crystal & space group & method & remark & computed energy gap [eV] \\
\hline
CrZr₂₇Te₂₆ & Amm2, #38 & r²SCAN & - & 0.00 \\
KNiSbO4 & Cm & r2SCAN+U & - & 2.27 \\
Sr4SiN4 & P-1 & HSE & - & 2.02 \\
Hg₇In₃₂MoSe₂₄ & P1, #1 & HSE & - & 0.00 \\
Zn₈InO₅(BO₃)₂(OH)₃ & C2, #5 & r2SCANh & - & 3.22 \\
LiNd₅S₈ & I4̄, #82 & HSE & 4f levels left out & 2.69 \\
AgMgInTe3 & C2221 & HSE & - & 1.64 \\
Ba₄Mn₃TiO₁₂ & R3̄m, #166 & r²SCAN & - & 2.55 \\